Computed values

When hexagonal AuScS2 (space group P63/mmc, hexagonal) (temperature: 300) is calculated with Boltzmann equation in PET-MAD, on a structure that the potential relaxed and DFT didn't, the average κL at 300 K (MLIP, BTE) is 8.68 W/(m K), the phonon thermal conductivity in the direction of highest conductivity at 300 K from Boltzmann transport calculations with an ML potential is 9.58 W/(m K), the lattice contribution to the thermal conductivity at 300 K, minimized over direction (Boltzmann equation, ML interatomic potential) is 8.24 W/(m K), the κph anisotropy ratio (max/min, 300 K, MLFF + BTE) is 1.16, the average lattice thermal conductivity without isotope scattering at 300 K from the Boltzmann transport equation with a machine-learned interatomic potential is 8.71 W/(m K) and the average phonon broadening relative to mode frequency at 300 K from the BTE with a machine-learning force field is 1.5 %. We ran Boltzmann equation in PET-MAD, on a structure that the potential relaxed and DFT didn't on orthorhombic SrMg2TeO6 (space group Cmcm, orthorhombic) (temperature: 300) and found that its average κL at 300 K (MLIP, BTE) is 7.47 W/(m K), its phonon thermal conductivity in the direction of highest conductivity at 300 K from Boltzmann transport calculations with an ML potential is 9.39 W/(m K), its lattice contribution to the thermal conductivity at 300 K, minimized over direction (Boltzmann equation, ML interatomic potential) is 4.89 W/(m K), its κph anisotropy ratio (max/min, 300 K, MLFF + BTE) is 1.92, its average lattice thermal conductivity without isotope scattering at 300 K from the Boltzmann transport equation with a machine-learned interatomic potential is 7.60 W/(m K) and its average phonon broadening relative to mode frequency at 300 K from the BTE with a machine-learning force field is 1.4 %. When monoclinic La2CuSBr5 (space group Cm, monoclinic) (temperature: 300) is calculated with Boltzmann equation in PET-MAD, on a structure that the potential relaxed and DFT didn't, the average κL at 300 K (MLIP, BTE) is 1.31 W/(m K), the phonon thermal conductivity in the direction of highest conductivity at 300 K from Boltzmann transport calculations with an ML potential is 1.92 W/(m K), the lattice contribution to the thermal conductivity at 300 K, minimized over direction (Boltzmann equation, ML interatomic potential) is 0.60 W/(m K), the κph anisotropy ratio (max/min, 300 K, MLFF + BTE) is 3.18, the average lattice thermal conductivity without isotope scattering at 300 K from the Boltzmann transport equation with a machine-learned interatomic potential is 1.31 W/(m K) and the average phonon broadening relative to mode frequency at 300 K from the BTE with a machine-learning force field is 3.1 %. When orthorhombic CsZnGaSe3 (space group Amm2, orthorhombic) (temperature: 300) is calculated with Boltzmann equation in PET-MAD, on a structure that the potential relaxed and DFT didn't, the average κL at 300 K (MLIP, BTE) is 0.62 W/(m K), the phonon thermal conductivity in the direction of highest conductivity at 300 K from Boltzmann transport calculations with an ML potential is 0.84 W/(m K), the lattice contribution to the thermal conductivity at 300 K, minimized over direction (Boltzmann equation, ML interatomic potential) is 0.18 W/(m K), the κph anisotropy ratio (max/min, 300 K, MLFF + BTE) is 4.66, the average lattice thermal conductivity without isotope scattering at 300 K from the Boltzmann transport equation with a machine-learned interatomic potential is 0.63 W/(m K) and the average phonon broadening relative to mode frequency at 300 K from the BTE with a machine-learning force field is 3.2 %. When cubic NaCdP (space group F-43m, cubic) (temperature: 300, grain: 50) is calculated with Boltzmann equation in PET-MAD, on a structure that the potential relaxed and DFT didn't, the average κL at 300 K (MLIP, BTE) is 3.16 W/(m K), the phonon thermal conductivity in the direction of highest conductivity at 300 K from Boltzmann transport calculations with an ML potential is 3.16 W/(m K), the lattice contribution to the thermal conductivity at 300 K, minimized over direction (Boltzmann equation, ML interatomic potential) is 3.16 W/(m K), the κph anisotropy ratio (max/min, 300 K, MLFF + BTE) is 1.00, the average lattice thermal conductivity without isotope scattering at 300 K from the Boltzmann transport equation with a machine-learned interatomic potential is 3.19 W/(m K) and the average phonon broadening relative to mode frequency at 300 K from the BTE with a machine-learning force field is 3.1 %. We ran Boltzmann equation in PET-MAD, on a structure that the potential relaxed and DFT didn't on Sc2AlBO6 (space group P21/m) (temperature: 300) and found that its average κL at 300 K (MLIP, BTE) is 12.06 W/(m K), its phonon thermal conductivity in the direction of highest conductivity at 300 K from Boltzmann transport calculations with an ML potential is 21.26 W/(m K), its lattice contribution to the thermal conductivity at 300 K, minimized over direction (Boltzmann equation, ML interatomic potential) is 6.19 W/(m K), its κph anisotropy ratio (max/min, 300 K, MLFF + BTE) is 3.43, its average lattice thermal conductivity without isotope scattering at 300 K from the Boltzmann transport equation with a machine-learned interatomic potential is 12.12 W/(m K) and its average phonon broadening relative to mode frequency at 300 K from the BTE with a machine-learning force field is 1.0 %. We ran Boltzmann equation in PET-MAD, on a structure that the potential relaxed and DFT didn't on Ba2SrI4Cl2 (space group Pm) (temperature: 300) and found that its average κL at 300 K (MLIP, BTE) is 0.47 W/(m K), its phonon thermal conductivity in the direction of highest conductivity at 300 K from Boltzmann transport calculations with an ML potential is 0.52 W/(m K), its lattice contribution to the thermal conductivity at 300 K, minimized over direction (Boltzmann equation, ML interatomic potential) is 0.42 W/(m K), its κph anisotropy ratio (max/min, 300 K, MLFF + BTE) is 1.22, its average lattice thermal conductivity without isotope scattering at 300 K from the Boltzmann transport equation with a machine-learned interatomic potential is 0.47 W/(m K) and its average phonon broadening relative to mode frequency at 300 K from the BTE with a machine-learning force field is 6.5 %. We ran Boltzmann equation in PET-MAD, on a structure that the potential relaxed and DFT didn't on rhombohedral BiScS3 (space group R-3, rhombohedral) (temperature: 300) and found that its average κL at 300 K (MLIP, BTE) is 2.09 W/(m K), its phonon thermal conductivity in the direction of highest conductivity at 300 K from Boltzmann transport calculations with an ML potential is 2.13 W/(m K), its lattice contribution to the thermal conductivity at 300 K, minimized over direction (Boltzmann equation, ML interatomic potential) is 2.01 W/(m K), its κph anisotropy ratio (max/min, 300 K, MLFF + BTE) is 1.06, its average lattice thermal conductivity without isotope scattering at 300 K from the Boltzmann transport equation with a machine-learned interatomic potential is 2.09 W/(m K) and its average phonon broadening relative to mode frequency at 300 K from the BTE with a machine-learning force field is 3.0 %. We ran Boltzmann equation in PET-MAD, on a structure that the potential relaxed and DFT didn't on orthorhombic lithium magnesium germanate (Li2MgGeO4) (space group Pmn21, orthorhombic) (temperature: 300) and found that its average κL at 300 K (MLIP, BTE) is 17.96 W/(m K), its phonon thermal conductivity in the direction of highest conductivity at 300 K from Boltzmann transport calculations with an ML potential is 22.88 W/(m K), its lattice contribution to the thermal conductivity at 300 K, minimized over direction (Boltzmann equation, ML interatomic potential) is 11.32 W/(m K), its κph anisotropy ratio (max/min, 300 K, MLFF + BTE) is 2.02, its average lattice thermal conductivity without isotope scattering at 300 K from the Boltzmann transport equation with a machine-learned interatomic potential is 18.84 W/(m K) and its average phonon broadening relative to mode frequency at 300 K from the BTE with a machine-learning force field is 0.9 %. We ran Boltzmann equation in PET-MAD (on a structure that the potential relaxed and DFT didn't) on hexagonal Na2InO2F (space group P63/mmc, hexagonal) (temperature: 300) and found that its average κL at 300 K (MLIP, BTE) is 6.60 W/(m K), its phonon thermal conductivity in the direction of highest conductivity at 300 K from Boltzmann transport calculations with an ML potential is 8.60 W/(m K), its lattice contribution to the thermal conductivity at 300 K, minimized over direction (Boltzmann equation, ML interatomic potential) is 2.80 W/(m K), its κph anisotropy ratio (max/min, 300 K, MLFF + BTE) is 3.07, its average lattice thermal conductivity without isotope scattering at 300 K from the Boltzmann transport equation with a machine-learned interatomic potential is 6.70 W/(m K) and its average phonon broadening relative to mode frequency at 300 K from the BTE with a machine-learning force field is 2.9 %. When tetragonal Ce2N2Te (space group I4/mmm, tetragonal) (temperature: 300) is calculated with Boltzmann equation in PET-OMat, on a structure that the potential relaxed and DFT didn't, the average κL at 300 K (MLIP, BTE) is 8.68 W/(m K), the phonon thermal conductivity in the direction of highest conductivity at 300 K from Boltzmann transport calculations with an ML potential is 11.81 W/(m K), the lattice contribution to the thermal conductivity at 300 K, minimized over direction (Boltzmann equation, ML interatomic potential) is 2.43 W/(m K), the κph anisotropy ratio (max/min, 300 K, MLFF + BTE) is 4.87, the average lattice thermal conductivity without isotope scattering at 300 K from the Boltzmann transport equation with a machine-learned interatomic potential is 8.85 W/(m K) and the average phonon broadening relative to mode frequency at 300 K from the BTE with a machine-learning force field is 1.5 %. When cubic ThNiGe (space group F-43m, cubic) (temperature: 300) is calculated with Boltzmann equation in PET-OMat (on a structure that the potential relaxed and DFT didn't), the average κL at 300 K (MLIP, BTE) is 2.80 W/(m K), the phonon thermal conductivity in the direction of highest conductivity at 300 K from Boltzmann transport calculations with an ML potential is 2.80 W/(m K), the lattice contribution to the thermal conductivity at 300 K, minimized over direction (Boltzmann equation, ML interatomic potential) is 2.80 W/(m K), the κph anisotropy ratio (max/min, 300 K, MLFF + BTE) is 1.00, the average lattice thermal conductivity without isotope scattering at 300 K from the Boltzmann transport equation with a machine-learned interatomic potential is 2.90 W/(m K) and the average phonon broadening relative to mode frequency at 300 K from the BTE with a machine-learning force field is 2.8 %. When orthorhombic Zn2Al2Te5 (space group Imm2, orthorhombic) (temperature: 300, grain: 50) is calculated with Boltzmann equation in PET-MAD (on a structure that the potential relaxed and DFT didn't), the average κL at 300 K (MLIP, BTE) is 6.00 W/(m K), the phonon thermal conductivity in the direction of highest conductivity at 300 K from Boltzmann transport calculations with an ML potential is 8.50 W/(m K), the lattice contribution to the thermal conductivity at 300 K, minimized over direction (Boltzmann equation, ML interatomic potential) is 4.30 W/(m K), the κph anisotropy ratio (max/min, 300 K, MLFF + BTE) is 1.95, the average lattice thermal conductivity without isotope scattering at 300 K from the Boltzmann transport equation with a machine-learned interatomic potential is 6.20 W/(m K) and the average phonon broadening relative to mode frequency at 300 K from the BTE with a machine-learning force field is 0.9 %. We ran Boltzmann equation in PET-MAD (on a structure that the potential relaxed and DFT didn't) on tetragonal La2ThO4Te (space group P4/mmm, tetragonal) (temperature: 300) and found that its average κL at 300 K (MLIP, BTE) is 6.80 W/(m K), its phonon thermal conductivity in the direction of highest conductivity at 300 K from Boltzmann transport calculations with an ML potential is 8.90 W/(m K), its lattice contribution to the thermal conductivity at 300 K, minimized over direction (Boltzmann equation, ML interatomic potential) is 2.80 W/(m K), its κph anisotropy ratio (max/min, 300 K, MLFF + BTE) is 3.21, its average lattice thermal conductivity without isotope scattering at 300 K from the Boltzmann transport equation with a machine-learned interatomic potential is 6.90 W/(m K) and its average phonon broadening relative to mode frequency at 300 K from the BTE with a machine-learning force field is 1.9 %. We ran Boltzmann equation in PET-MAD, on a structure that the potential relaxed and DFT didn't on K2CaOsO6 (space group Fm-3m) (temperature: 300) and found that its average κL at 300 K (MLIP, BTE) is 5.18 W/(m K), its phonon thermal conductivity in the direction of highest conductivity at 300 K from Boltzmann transport calculations with an ML potential is 5.18 W/(m K), its lattice contribution to the thermal conductivity at 300 K, minimized over direction (Boltzmann equation, ML interatomic potential) is 5.18 W/(m K), its κph anisotropy ratio (max/min, 300 K, MLFF + BTE) is 1.00, its average lattice thermal conductivity without isotope scattering at 300 K from the Boltzmann transport equation with a machine-learned interatomic potential is 5.32 W/(m K) and its average phonon broadening relative to mode frequency at 300 K from the BTE with a machine-learning force field is 4.3 %. We ran Boltzmann equation in PET-MAD, on a structure that the potential relaxed and DFT didn't on orthorhombic Cs2OsO4F2 (space group Cmc21, orthorhombic) (temperature: 300) and found that its average κL at 300 K (MLIP, BTE) is 0.51 W/(m K), its phonon thermal conductivity in the direction of highest conductivity at 300 K from Boltzmann transport calculations with an ML potential is 0.58 W/(m K), its lattice contribution to the thermal conductivity at 300 K, minimized over direction (Boltzmann equation, ML interatomic potential) is 0.43 W/(m K), its κph anisotropy ratio (max/min, 300 K, MLFF + BTE) is 1.34, its average lattice thermal conductivity without isotope scattering at 300 K from the Boltzmann transport equation with a machine-learned interatomic potential is 0.51 W/(m K) and its average phonon broadening relative to mode frequency at 300 K from the BTE with a machine-learning force field is 6.1 %. When tetragonal LiLaGe2N4 (space group I-4, tetragonal) (temperature: 300, grain: 20) is calculated with Boltzmann equation in PET-MAD, on a structure that the potential relaxed and DFT didn't, the average κL at 300 K (MLIP, BTE) is 4.21 W/(m K), the phonon thermal conductivity in the direction of highest conductivity at 300 K from Boltzmann transport calculations with an ML potential is 4.82 W/(m K), the lattice contribution to the thermal conductivity at 300 K, minimized over direction (Boltzmann equation, ML interatomic potential) is 3.01 W/(m K), the κph anisotropy ratio (max/min, 300 K, MLFF + BTE) is 1.60, the average lattice thermal conductivity without isotope scattering at 300 K from the Boltzmann transport equation with a machine-learned interatomic potential is 4.26 W/(m K) and the average phonon broadening relative to mode frequency at 300 K from the BTE with a machine-learning force field is 2.3 %. We ran Boltzmann equation in PET-MAD, on a structure that the potential relaxed and DFT didn't on rhombohedral sodium yttrium oxide (NaYO2) (space group R-3m, rhombohedral) (temperature: 300) and found that its average κL at 300 K (MLIP, BTE) is 6.95 W/(m K), its phonon thermal conductivity in the direction of highest conductivity at 300 K from Boltzmann transport calculations with an ML potential is 8.82 W/(m K), its lattice contribution to the thermal conductivity at 300 K, minimized over direction (Boltzmann equation, ML interatomic potential) is 3.20 W/(m K), its κph anisotropy ratio (max/min, 300 K, MLFF + BTE) is 2.75, its average lattice thermal conductivity without isotope scattering at 300 K from the Boltzmann transport equation with a machine-learned interatomic potential is 6.95 W/(m K) and its average phonon broadening relative to mode frequency at 300 K from the BTE with a machine-learning force field is 2.7 %. When post-perovskite sodium zinc fluoride (space group Cmcm, orthorhombic) (temperature: 300) is calculated with Boltzmann equation in PET-MAD (on a structure that the potential relaxed and DFT didn't), the average κL at 300 K (MLIP, BTE) is 2.70 W/(m K), the phonon thermal conductivity in the direction of highest conductivity at 300 K from Boltzmann transport calculations with an ML potential is 3.40 W/(m K), the lattice contribution to the thermal conductivity at 300 K, minimized over direction (Boltzmann equation, ML interatomic potential) is 1.90 W/(m K), the κph anisotropy ratio (max/min, 300 K, MLFF + BTE) is 1.79, the average lattice thermal conductivity without isotope scattering at 300 K from the Boltzmann transport equation with a machine-learned interatomic potential is 2.80 W/(m K) and the average phonon broadening relative to mode frequency at 300 K from the BTE with a machine-learning force field is 5.8 %. When orthorhombic ThB2As2Se2 (space group Cccm, orthorhombic) (temperature: 300, grain: 50) is calculated with Boltzmann equation in PET-MAD, on a structure that the potential relaxed and DFT didn't, the average κL at 300 K (MLIP, BTE) is 4.64 W/(m K), the phonon thermal conductivity in the direction of highest conductivity at 300 K from Boltzmann transport calculations with an ML potential is 6.23 W/(m K), the lattice contribution to the thermal conductivity at 300 K, minimized over direction (Boltzmann equation, ML interatomic potential) is 3.62 W/(m K), the κph anisotropy ratio (max/min, 300 K, MLFF + BTE) is 1.72, the average lattice thermal conductivity without isotope scattering at 300 K from the Boltzmann transport equation with a machine-learned interatomic potential is 4.76 W/(m K) and the average phonon broadening relative to mode frequency at 300 K from the BTE with a machine-learning force field is 1.0 %. When rhombohedral CsRb2Li3Sb2 (space group R-3m, rhombohedral) (temperature: 300) is calculated with Boltzmann equation in PET-MAD, on a structure that the potential relaxed and DFT didn't, the average κL at 300 K (MLIP, BTE) is 0.80 W/(m K), the phonon thermal conductivity in the direction of highest conductivity at 300 K from Boltzmann transport calculations with an ML potential is 0.95 W/(m K), the lattice contribution to the thermal conductivity at 300 K, minimized over direction (Boltzmann equation, ML interatomic potential) is 0.52 W/(m K), the κph anisotropy ratio (max/min, 300 K, MLFF + BTE) is 1.82, the average lattice thermal conductivity without isotope scattering at 300 K from the Boltzmann transport equation with a machine-learned interatomic potential is 0.84 W/(m K) and the average phonon broadening relative to mode frequency at 300 K from the BTE with a machine-learning force field is 5.7 %. When cubic PtGeSe (space group P213, cubic) (temperature: 300) is calculated with Boltzmann equation in PET-MAD, on a structure that the potential relaxed and DFT didn't, the average κL at 300 K (MLIP, BTE) is 17.66 W/(m K), the phonon thermal conductivity in the direction of highest conductivity at 300 K from Boltzmann transport calculations with an ML potential is 17.66 W/(m K), the lattice contribution to the thermal conductivity at 300 K, minimized over direction (Boltzmann equation, ML interatomic potential) is 17.66 W/(m K), the κph anisotropy ratio (max/min, 300 K, MLFF + BTE) is 1.00, the average lattice thermal conductivity without isotope scattering at 300 K from the Boltzmann transport equation with a machine-learned interatomic potential is 18.19 W/(m K) and the average phonon broadening relative to mode frequency at 300 K from the BTE with a machine-learning force field is 0.3 %. We ran Boltzmann equation in PET-MAD, on a structure that the potential relaxed and DFT didn't on orthorhombic cadmium selenite (CdSeO3) (space group Pnma, orthorhombic) (temperature: 300) and found that its average κL at 300 K (MLIP, BTE) is 3.70 W/(m K), its phonon thermal conductivity in the direction of highest conductivity at 300 K from Boltzmann transport calculations with an ML potential is 4.21 W/(m K), its lattice contribution to the thermal conductivity at 300 K, minimized over direction (Boltzmann equation, ML interatomic potential) is 3.18 W/(m K), its κph anisotropy ratio (max/min, 300 K, MLFF + BTE) is 1.33, its average lattice thermal conductivity without isotope scattering at 300 K from the Boltzmann transport equation with a machine-learned interatomic potential is 3.73 W/(m K) and its average phonon broadening relative to mode frequency at 300 K from the BTE with a machine-learning force field is 3.4 %. When Cu2AlRhO4 (space group P2/m) (temperature: 300) is calculated with Boltzmann equation in PET-MAD, on a structure that the potential relaxed and DFT didn't, the average κL at 300 K (MLIP, BTE) is 42.88 W/(m K), the phonon thermal conductivity in the direction of highest conductivity at 300 K from Boltzmann transport calculations with an ML potential is 54.87 W/(m K), the lattice contribution to the thermal conductivity at 300 K, minimized over direction (Boltzmann equation, ML interatomic potential) is 32.43 W/(m K), the κph anisotropy ratio (max/min, 300 K, MLFF + BTE) is 1.69, the average lattice thermal conductivity without isotope scattering at 300 K from the Boltzmann transport equation with a machine-learned interatomic potential is 44.05 W/(m K) and the average phonon broadening relative to mode frequency at 300 K from the BTE with a machine-learning force field is 1.3 %. When rhombohedral SrSnB2O6 (space group R-3, rhombohedral) (temperature: 300) is calculated with Boltzmann equation in PET-MAD, on a structure that the potential relaxed and DFT didn't, the average κL at 300 K (MLIP, BTE) is 5.79 W/(m K), the phonon thermal conductivity in the direction of highest conductivity at 300 K from Boltzmann transport calculations with an ML potential is 6.26 W/(m K), the lattice contribution to the thermal conductivity at 300 K, minimized over direction (Boltzmann equation, ML interatomic potential) is 4.84 W/(m K), the κph anisotropy ratio (max/min, 300 K, MLFF + BTE) is 1.29, the average lattice thermal conductivity without isotope scattering at 300 K from the Boltzmann transport equation with a machine-learned interatomic potential is 5.86 W/(m K) and the average phonon broadening relative to mode frequency at 300 K from the BTE with a machine-learning force field is 1.8 %. We ran Boltzmann equation in PET-MAD, on a structure that the potential relaxed and DFT didn't on orthorhombic CsKBi2 (space group P212121, orthorhombic) (temperature: 300) and found that its average κL at 300 K (MLIP, BTE) is 0.23 W/(m K), its phonon thermal conductivity in the direction of highest conductivity at 300 K from Boltzmann transport calculations with an ML potential is 0.32 W/(m K), its lattice contribution to the thermal conductivity at 300 K, minimized over direction (Boltzmann equation, ML interatomic potential) is 0.18 W/(m K), its κph anisotropy ratio (max/min, 300 K, MLFF + BTE) is 1.83, its average lattice thermal conductivity without isotope scattering at 300 K from the Boltzmann transport equation with a machine-learned interatomic potential is 0.23 W/(m K) and its average phonon broadening relative to mode frequency at 300 K from the BTE with a machine-learning force field is 5.5 %. We ran Boltzmann equation in PET-MAD, on a structure that the potential relaxed and DFT didn't on rhombohedral CsNa(IO3)2 (space group R3, rhombohedral) (temperature: 300) and found that its average κL at 300 K (MLIP, BTE) is 0.77 W/(m K), its phonon thermal conductivity in the direction of highest conductivity at 300 K from Boltzmann transport calculations with an ML potential is 0.86 W/(m K), its lattice contribution to the thermal conductivity at 300 K, minimized over direction (Boltzmann equation, ML interatomic potential) is 0.58 W/(m K), its κph anisotropy ratio (max/min, 300 K, MLFF + BTE) is 1.47, its average lattice thermal conductivity without isotope scattering at 300 K from the Boltzmann transport equation with a machine-learned interatomic potential is 0.77 W/(m K) and its average phonon broadening relative to mode frequency at 300 K from the BTE with a machine-learning force field is 6.9 %. We ran Boltzmann equation in PET-MAD, on a structure that the potential relaxed and DFT didn't on rhombohedral Ca2CuPS (space group R-3m, rhombohedral) (temperature: 300) and found that its average κL at 300 K (MLIP, BTE) is 6.80 W/(m K), its average lattice thermal conductivity without isotope scattering at 300 K from the Boltzmann transport equation with a machine-learned interatomic potential is 6.97 W/(m K), its average phonon broadening relative to mode frequency at 300 K from the BTE with a machine-learning force field is 1.1 %, its MLIP-BTE fraction of phonon thermal conductivity arising from intermode tunneling at 300 K is 3 %, its relative contribution of four-phonon processes to the scattering of heat-carrying modes at 300 K, from the Boltzmann transport equation with a machine-learned potential is 7 % and its κ-weighted median phonon MFP (MLIP, BTE, 300 K) is 25.6 nm. We ran Boltzmann equation in PET-MAD, on a structure that the potential relaxed and DFT didn't on orthorhombic K5Na5In2O8 (space group Pmc21, orthorhombic) (temperature: 300) and found that its average κL at 300 K (MLIP, BTE) is 0.87 W/(m K), its phonon thermal conductivity in the direction of highest conductivity at 300 K from Boltzmann transport calculations with an ML potential is 1.06 W/(m K), its lattice contribution to the thermal conductivity at 300 K, minimized over direction (Boltzmann equation, ML interatomic potential) is 0.63 W/(m K), its κph anisotropy ratio (max/min, 300 K, MLFF + BTE) is 1.69, its average lattice thermal conductivity without isotope scattering at 300 K from the Boltzmann transport equation with a machine-learned interatomic potential is 0.87 W/(m K) and its average phonon broadening relative to mode frequency at 300 K from the BTE with a machine-learning force field is 6.7 %. We ran Boltzmann equation in PET-MAD, on a structure that the potential relaxed and DFT didn't on Th2O3S (space group P4/nmm) (temperature: 300) and found that its average κL at 300 K (MLIP, BTE) is 6.44 W/(m K), its phonon thermal conductivity in the direction of highest conductivity at 300 K from Boltzmann transport calculations with an ML potential is 7.96 W/(m K), its lattice contribution to the thermal conductivity at 300 K, minimized over direction (Boltzmann equation, ML interatomic potential) is 3.41 W/(m K), its κph anisotropy ratio (max/min, 300 K, MLFF + BTE) is 2.34, its average lattice thermal conductivity without isotope scattering at 300 K from the Boltzmann transport equation with a machine-learned interatomic potential is 6.45 W/(m K) and its average phonon broadening relative to mode frequency at 300 K from the BTE with a machine-learning force field is 2.1 %. We ran Boltzmann equation in PET-MAD, on a structure that the potential relaxed and DFT didn't on KLaF4 (space group P21/m) (temperature: 300) and found that its average κL at 300 K (MLIP, BTE) is 2.12 W/(m K), its phonon thermal conductivity in the direction of highest conductivity at 300 K from Boltzmann transport calculations with an ML potential is 2.88 W/(m K), its lattice contribution to the thermal conductivity at 300 K, minimized over direction (Boltzmann equation, ML interatomic potential) is 1.31 W/(m K), its κph anisotropy ratio (max/min, 300 K, MLFF + BTE) is 2.20, its average lattice thermal conductivity without isotope scattering at 300 K from the Boltzmann transport equation with a machine-learned interatomic potential is 2.12 W/(m K) and its average phonon broadening relative to mode frequency at 300 K from the BTE with a machine-learning force field is 4.1 %. When hexagonal NbSeCl (space group P63mc, hexagonal) (temperature: 300) is calculated with Boltzmann equation in PET-OMAD, on a structure that the potential relaxed and DFT didn't, the average κL at 300 K (MLIP, BTE) is 28.27 W/(m K), the phonon thermal conductivity in the direction of highest conductivity at 300 K from Boltzmann transport calculations with an ML potential is 42.06 W/(m K), the lattice contribution to the thermal conductivity at 300 K, minimized over direction (Boltzmann equation, ML interatomic potential) is 0.68 W/(m K), the κph anisotropy ratio (max/min, 300 K, MLFF + BTE) is 61.57, the average lattice thermal conductivity without isotope scattering at 300 K from the Boltzmann transport equation with a machine-learned interatomic potential is 29.61 W/(m K) and the average phonon broadening relative to mode frequency at 300 K from the BTE with a machine-learning force field is 0.5 %.